[r2SCAN+rVV10 shifted to the HSE06 gap] alpha-TcCl3: birefringence at 589 nm = 0.328
[r2SCAN+rVV10] Au3Rb3As2 in R-3m, No. 166: field gradient Vzz (Au) = -47.9 ×10²¹ V/m², field gradient's asymmetry (Au) = 0.15, quadrupole coupling size (Au) = 634 MHz, highest NQR line (Au) = 318 MHz, field gradient Vzz (As) = -0.28 ×10²¹ V/m²
[DFT (r2SCAN)] amorphous Si68C22O10 at 2.239 g/cm³ (remark: a learned potential made the glass): static dielectric constant = 14.761
[r2SCAN+rVV10] monolayer SnS2 on Sb(0001): change of vacuum level on adding the sheet = 1.119 eV
[DFT (r2SCAN)] Ta3NbAu in P-1, 197Au Mössbauer spectrum: quadrupole splitting (Au) = -1.02 mm/s, field gradient Vzz (Au) = -9.39 ×10²¹ V/m², field gradient's asymmetry (Au) = 0.36
[DFT (r2SCAN)] SrLaO2(O2) in Cm: rms displacement along one axis at 298 K (Sr) = 0.089 Å, rms displacement along one axis at 298 K (La) = 0.080 Å, rms displacement along one axis at 298 K (O) = 0.117 Å
[r2SCAN+rVV10] Au2GaBr6 in C2/c, 197Au Mössbauer spectrum: quadrupole splitting (Au) = -2.03 mm/s, field gradient Vzz (Au) = -18.9 ×10²¹ V/m², field gradient's asymmetry (Au) = 0.25
[DFT (r2SCAN)] Al2ZnAu2Ca in P-3m1, No. 164, 197Au Mössbauer spectrum: quadrupole splitting (Au) = 1.26 mm/s, field gradient Vzz (Au) = 11.9 ×10²¹ V/m², field gradient's asymmetry (Au) = 0.00
[r2SCAN + SOC] Bi2CaTe4 in R-3m, No. 166, p-type conduction (remark: The undoped crystal's own electrons and holes change the coefficient by 10 μV/K or more up to 10¹⁸ per cm³ at 300 K, up to 10¹⁹ at 600 K and up to 10²⁰ at 900 K, and the second set's often at heavier doping and lower temperature too. Those values, of which some even have their sign reversed, hang on the gap, and on giving electrons and holes the same relaxation time. r2SCAN usually makes a gap too narrow. HSE06 gives these bands a gap of 0.16 eV): Seebeck coefficient at 300 K (doping 1e+21 per cm³) = 21 μV/K
[G0W0@PBE] TiCu3LiS4 in P-43m, No. 215, on the r2SCAN structure: computed least direct gap = 3.13 eV
[r2SCAN + SOC] RhCsTeO6 in P312, No. 149: orbital moments (spins along c, Rh) = 0.007 μB, orbital moments (spins along c, O) = 0.006 μB, orbital moments (spins along a, Rh) = 0.049 μB, orbital moments (spins along a, O) = 0.005 μB
[r2SCAN+rVV10] ZrAu3LiTe4 in P-43m, No. 215: field gradient Vzz (Au) = -9.56 ×10²¹ V/m², field gradient's asymmetry (Au) = 0.00, quadrupole coupling size (Au) = 126 MHz, highest NQR line (Au) = 63.2 MHz
[DFT (r2SCAN)] GaCu5Pt2 in Pbam, No. 55: field gradient Vzz (Pt) = -7.75 ×10²¹ V/m², field gradient's asymmetry (Pt) = 0.31
[r2SCAN+rVV10] La2Zn2I in R-3m: states at Fermi level with spin-orbit coupling = 0.30 per eV per atom
[DFT (r2SCAN)] TiIrAl3 in Pm-3m (remark: With all its spins parallel, the crystal lies 34 meV per spin above this order in r2SCAN, which is far more than in the model. So its spins don't follow the model, and none of these values can be relied on): Neel temperature = 90 K, mean field temperature = 111 K, Curie Weiss temperature = 49 K, magnon bandwidth = 145 meV, fastest magnon speed = 39 km/s
[DFT (r2SCAN)] SnAu2Ca8 in C2/m, No. 12: field gradient Vzz (Au) = 7.94 ×10²¹ V/m², field gradient's asymmetry (Au) = 0.58, quadrupole coupling size (Au) = 105 MHz, highest NQR line (Au) = 55.4 MHz
[r2SCAN with HSE06 band edges] BaSi4O9 in P-6c2, Fe on Si's site, site 2c at 1/3 2/3 0, in the growth that favours it most: formation energy with Fermi level at valence band top (charge +1) = -0.37 eV, formation energy with Fermi level at valence band top (charge 0) = 1.11 eV
[r2SCAN + SOC] Zn4CdSe5 in R3m, No. 160: undoped Seebeck coefficient (600 K) = -843 μV/K
[DFT (r2SCAN)] Pd2IrTa in Amm2, No. 38, 193Ir Mössbauer spectrum: quadrupole splitting (Ir) = 2.46 mm/s, field gradient Vzz (Ir) = 15.9 ×10²¹ V/m², field gradient's asymmetry (Ir) = 0.18
[DFT (r2SCAN)] Au2Ag3Cu4 in C2/m, No. 12: field gradient Vzz (Au) = 2.87 ×10²¹ V/m², field gradient's asymmetry (Au) = 0.51, quadrupole coupling size (Au) = 37.9 MHz, highest NQR line (Au) = 19.8 MHz
[DFT (r2SCAN)] InAu2Zr2 in P4/mbm, No. 127: field gradient Vzz (Au) = -9.56 ×10²¹ V/m², field gradient's asymmetry (Au) = 0.51
[r2SCAN + SOC] AlMn6P4 in P-6m2, No. 187: magnetic anisotropy constant = 0.11 MJ/m³, magnetic anisotropy energy = 0.015 meV per magnetic atom
[DFT (r2SCAN)] Ca2Sr4Ba in C2/m, No. 12: net magnetic moment = 0.00 μB per atom
[DFT (r2SCAN)] In3AuBa4 in P4/mmm, No. 123: field gradient Vzz (Au) = -8.35 ×10²¹ V/m², field gradient's asymmetry (Au) = 0.00, quadrupole coupling size (Au) = 110 MHz, highest NQR line (Au) = 55.2 MHz
[r2SCAN+rVV10] OsNaH2Cl8 in C2/m, No. 12: field gradient Vzz (Os) = -7.31 ×10²¹ V/m², field gradient's asymmetry (Os) = 0.50
[DFT (r2SCAN)] LaIr2Al3 in Cmcm: field gradient Vzz (Ir) = -26.5 ×10²¹ V/m², field gradient's asymmetry (Ir) = 0.18
[DFT (r2SCAN)] amorphous SiO2 covered by V3Zr (remark: a learned potential made the glass; the effective work function missed its lab check): unrelaxed work of separation = 2.308 J/m²
[r2SCAN + SOC] Ga2CaAs2 in R-3m, No. 166, p-type conduction (remark: The undoped crystal's own electrons and holes change the coefficient by 10 μV/K or more up to 10¹⁹ per cm³ at 600 K and up to 10¹⁹ at 900 K, and the second set's often at heavier doping and lower temperature too. Those values hang on the gap, and on giving electrons and holes the same relaxation time. r2SCAN usually makes a gap too narrow. HSE06 gives these bands a gap of 0.38 eV): Seebeck coefficient at 900 K (doping 1e+18 per cm³) = 9 μV/K
[DFT (r2SCAN)] AuAg3Ca in I4mm, No. 107: field gradient Vzz (Au) = -29.8 ×10²¹ V/m², field gradient's asymmetry (Au) = 0.00
[DFT (r2SCAN)] SrB12H12 in P31c, No. 159, at 600 K: lattice thermal conductivity = 0.91 W/(m K), isotopically pure lattice thermal conductivity = 0.92 W/(m K), lattice thermal conductivity in 100 nm grains = 0.83 W/(m K), lattice thermal diffusivity = 0.33 mm²/s, heat capacity weighted anharmonic linewidth percent of frequency = 2.0
[r2SCAN with HSE06 band edges] VAlO4 in P-1, No. 2, native oxygen interstitial: transition level above valence band (+3/+2) = 0.33 eV, transition level above valence band (+2/+1) = 0.47 eV
[DFT (r2SCAN)] AuPtNb2 in I4/mmm, No. 139: field gradient Vzz (Au) = -13.2 ×10²¹ V/m², field gradient's asymmetry (Au) = 0.00, quadrupole coupling size (Au) = 175 MHz, highest NQR line (Au) = 87.3 MHz